Calculated properties

ordered Hf0.8Zr0.2C (I4/m) by r²SCAN -> Fermi-level DOS including spin-orbit effects 0.12 per eV per atom, cohesive energy with SOC 7.84 eV/atom
LaRhP (I41md) by r²SCAN -> average interband ε₂ between 800 and 2500 nm 20
Re3Pd (P63/mmc) by r²SCAN -> mean net atomic charge of Re from Bader analysis 0.19 e, mean net atomic charge of Pd from Bader analysis -0.58 e
Pd2CuAu (P4/mmm) by r²SCAN -> K_0 172 GPa
Cs2MgSiS4 (Fddd) by r2SCAN+rVV10 -> V_zz(Cs) 9.79 ×10²¹ V/m², Cs-site field-gradient asymmetry parameter 0.63, abs(C_Q) for Cs 0.812 MHz, highest ν_NQR(Cs) 0.167 MHz, V_zz(Mg) -1.03 ×10²¹ V/m², Mg-site field-gradient asymmetry parameter 0.18
Y4NiPd3 (Pm) by r²SCAN -> spectral width of the indefinite-permittivity range 0.00 eV, average interband ε₂ between 800 and 2500 nm 34
PdPt7 (Fm-3m) by HSE06 -> theoretical energy gap 0.00 eV
Ag14Sn2Te9 (P-1) by HSE06 -> theoretical energy gap 0.82 eV
CaAuZn4 (Cmcm) by r²SCAN -> ε″ (interband, 0.5 eV) 148, ε″ (interband, 0.75 eV) 72, ε″ (interband, 1 eV) 43, ε″ (interband, 1.25 eV) 33, ε″ (interband, 1.5 eV) 24, ε″ (interband, 2 eV) 13
L10 TiGa (P4/mmm) by r²SCAN -> K_0 128 GPa
La2Pt4GeSi3 (P-4m2) by r²SCAN -> volume-specific absorption cross-section σ_abs/V of a small sphere in H₂O (400–700 nm) 21 μm²/μm³, volume-specific absorption cross-section σ_abs/V of a small sphere in H₂O (700–1350 nm) 6.8 μm²/μm³
MgMoFe4 (F-43m) by r²SCAN -> modulus of rigidity 89.7 GPa, modulus of elasticity 221 GPa, Poisson's ratio ν 0.23, density ρ 7.17 g/cm3, modulus of hydrostatic compression 138 GPa, universal anisotropy factor A_U 0.19